Within r2SCAN with HSE06 band edges, substitutional magnesium on the bismuth site in high-temperature monoclinic bismuth phosphate (remark: further charges may be stable) is found to have a number of unpaired electrons in the 0 charge state of 1 and a number of unpaired electrons in the -1 charge state of 0.00.
A vacancy on the zirconium sublattice in scheelite-type zirconium silicate was studied in HSE06, where its transition level (2−/4−) above Ev equals 1.94 eV and its transition level (2−/4−) below Ec equals 4.04 eV.
The (10-11) surface of WRu7 (P-6m2) (ending in 2 Ru over 2 Ru and 2 Ru) was studied in r2SCAN, where its workfunction equals 4.64 eV.
Na₃VO₂(HIO₆)·5H₂O (P1̄, no. 2) was studied in r2SCAN+rVV10, where its exfoliation energy E_exf with the layer frozen at its bulk geometry equals 76.2 meV Å⁻², its bulk interlayer spacing equals 7.82 Å and its distance of closest approach between atoms of different layers equals 1.71 Å.
Within r2SCAN, the (101) facet of calcium nickel germanide CaNi₂Ge₂ (I4/mmm, no. 139) (terminated by Ca over Ni) is found to have a workfunction of 2.35 eV.
Within r2SCAN, the (001) facet of europium silicide EuSi₆ (Cmcm, no. 63) (terminated by Si over Si and Si) is found to have a workfunction of 4.77 eV.
Within RPA+ on HSE06's orbitals, migration of the copper interstitial in zinc-blende gallium antimonide (charge state +1) is found to have a migration energy Em for 3D transport of 0.14 eV.
Within r2SCAN, Ti₃Sn intermetallic (Cmcm, no. 63) is found to have a Fermi-level DOS including spin-orbit effects of 0.56 per eV per atom.
the B₂AsP(110) surface (I4̄2d, no. 122) (terminated by B₂AsP over B₂AsP, from the bulk band edges) was studied in r2SCAN, where its E_vac − E_VBM equals 5.45 eV.
Zr on Tm's site in Ba2TmNbO6 (Fm-3m) (in the growth that favours it most) was studied in r2SCAN with HSE06 band edges (remark: further charges may be stable), where its charge-state +1 formation energy (EF at the VB maximum) equals -4.04 eV.
the thallium actinium iodide TlAcI (R3̄m, no. 166) was studied in r2SCAN+rVV10, where its NN Tl–Tl separation equals 2.98 Å, its minimum Tl–Ac interatomic distance equals 3.28 Å and its minimum Ac–I interatomic distance equals 3.43 Å.
A disordered solid solution of (BiₓSb₁₋ₓ)₂Te₃ (x = 0.1) (R3̄m, no. 166) was studied in r2SCAN+rVV10, where its mixing energy per atom (ΔE_mix) equals 0.6 meV atom⁻¹, its alloy interaction parameter equals 0.017 eV per shared site, its mass per unit volume equals 6.48 g/cm3 and its unit-cell volume increase over the Vegard value equals -0.1 %.
Within r2SCAN with HSE06 band edges, a vacancy on the oxygen sublattice in ordered Sr₀.₂Ca₀.₈O (C2/m, no. 12) (direct coordinates 0 0 0.5, Wyckoff symbol 2c) (remark: further charges may be stable) is found to have a zero-phonon line (ZPL) for electron capture at q = +2 of 2.87 eV, a relaxation energy for electron capture in charge state +2 of 0.83 eV, an average phonon energy ⟨ħω⟩ for electron trapping at a defect of charge +2 of 52 meV, a lower-bound estimate of the Huang–Rhys parameter S for electron trapping in charge state +2 of 15.8, a classical activation energy for non-radiative electron capture by a centre of charge +2 of 1.26 eV and a luminescence peak if a centre of charge +2 captures an electron radiatively of 2.04 eV.
Within HSE06, an erbium antisite on the cesium site in cesium erbium zinc selenide CsErZnSe₃ (Cmcm, no. 63) (remark: further charges may be stable; 4f levels left out) is found to have a transition level (2+/0) above Ev of 2.24 eV, a transition level (2+/0) below Ec of 0.81 eV, an acceptor level (0/−) above Ev of 2.54 eV, an acceptor level (0/−) below Ec of 0.50 eV, a double acceptor level (−/2−) above Ev of 2.82 eV and a double acceptor level (−/2−) below Ec of 0.22 eV.
Within r2SCAN, an isolated Al solute atom in gallium titanium nitride GaTi₃N₂ (P6₃/mmc, no. 194) (remark: it replaces Ga; with a chemical potential of -0.75 eV for the replaced atom) is found to have a solution enthalpy referenced to the pure solute element of -0.62 eV.
A neutral vacancy on the antimony sublattice in strontium zinc antimonide SrZn₂Sb₂ (P3̄m1, no. 164) (Sb-rich regime) was studied in r2SCAN+rVV10 (remark: ends as Zn on Sb's site beside a vacancy of Zn), where its formation energy of the unrelaxed defect equals 3.32 eV.
Within r2SCAN+U, the (010) facet of calcium cobalt iridium oxide Ca₂CoIrO₆ (P2₁/c, no. 14) (terminated by O over O, pattern: 2 of 2 that end so) is found to have an offset of occupied surface levels above the VB edge of 0.47 eV and a half the trace of the surface stress tensor (tensile positive) of 0.3 N/m.
The (010) surface of BaIr2Si9 (C2/c) (ending in half a plane of Si over Ba) was studied in r2SCAN, where its specific surface energy equals 1.22 J/m2.
The (001) facet of cesium silver oxide CsAgO (I4/mmm, no. 139) (terminated by CsAgO over CsAgO, from the bulk band edges) was studied in HSE06, where its EA equals 1.70 eV.
Within r2SCAN, a disordered solid solution of TaₓHf₁₋ₓAl₃ (x = 0.75) (I4/mmm, no. 139) is found to have a V/N of 16.0 Å³ per atom.
Within r2SCAN, the (121) facet of lutetium copper silicide Lu₃Cu₄Si₄ (Immm, no. 71) (terminated by Cu over Si) is found to have a workfunction of 4.14 eV.
HgTe (F-43m) was studied in r2SCAN+rVV10, where its formation enthalpy equals -0.16 eV per atom. Measurements on it find a formation enthalpy of -7.6 kcal/mol (298 K).
Within r2SCAN, Ba₂Si₅N₈ (Pmn2₁, no. 31) is found to have a formation energy relative to the convex hull of 0.0 meV atom⁻¹, a cohesive energy of 5.75 eV per atom and a mass per unit volume of 4.63 g/cm3.
Within r2SCAN with HSE06 band edges, wurtzite-stannite copper zinc germanium sulfide (Pmn2₁, no. 31) is found to have a p-type doping limit above the VBM of 0.19 eV and a depth of the n-type pinning level below EC of 0.91 eV.